Computed values

r2SCAN run on SnCs2S3(001) (#63) finished: surface energy per unit area = 0.16 J/m2
r²SCAN's harmonic phonons run on monoclinic yttrium borate finished: band gap shift due to zero-point motion in a fixed cell, with phonons from r2SCAN = -683 meV, phonon-induced bandgap shift ΔEg at T = 300 K (r2SCAN phonons, no thermal expansion) = -793 meV
HSE06 run on AlSi2O5F (#2) finished: computed VBM–CBM gap = 8.14 eV
r²SCAN+rVV10 run on MoNiBi4 (P21212) finished: mass density = 10.96 g/cc, energy above the convex hull of competing phases = 280 meV/atom, crystal binding energy relative to isolated atoms = 3.25 eV per atom, Fermi-level density of states = 0.49 per eV per atom
r2SCAN run on Ga5PdPa (#123) finished: mass density = 8.82 g/cc, energy above the convex hull of competing phases = -32 meV/atom, crystal binding energy relative to isolated atoms = 4.00 eV per atom, Fermi-level density of states = 0.34 per eV per atom
HSE06 run on thallium tetrathiophosphate (Tl3PS4) (#62) finished: computed minimum direct energy gap = 2.63 eV, computed band gap with SOC = 2.42 eV; vs experimental value: band gap 2.0 eV (from S K emission and absorption edges, error 0.2 eV, X-ray emission and absorption), band gap 2.2 eV (from P K emission and absorption edges, error 0.3 eV, X-ray emission and absorption)
r2SCAN run on SnYI5 (#12) finished: V/N = 45.4 Å³/atom
r²SCAN+rVV10 run on NaCsF2 (#62) finished: shear modulus = 15 GPa, modulus of elasticity = 41 GPa
r2SCAN run on PdSbAs (#198) finished: shear modulus = 48 GPa, modulus of elasticity = 124 GPa
HSE06 (on a learned potential's structures, which DFT didn't relax again where its forces were small, with any size correction from that potential's own relaxations, and in HSE06's lattice) run on nickel stannate (NiSnO3) (#161), ion: Cu, by: interstitial, directions: 1 finished: copper interstitial migration energy along the most favorable pathway (HSE06) = 1.36 eV
r2SCAN run on Ge2SiN4 (#148) finished: K0 = 217 GPa
r²SCAN+rVV10 run on Sn4Te3S (#160) finished: V/N = 31.4 Å³/atom
LDA run on Au2Ir2RhZr (#12) finished: mass density = 17.45 g/cc, energy above the convex hull of competing phases = 48 meV/atom, Fermi-level density of states = 0.67 per eV per atom
r²SCAN+U run on PbV2O7 (P-31c) finished: mass density = 3.96 g/cc, energy above the convex hull of competing phases = 32 meV/atom
r2SCAN run on CdMg3Na4H12 (#14) finished: V/N = 11.3 Å³/atom
PBEsol run on Mo3MgN4(11-22) (#186) finished: surface energy per unit area = 2.28 J/m2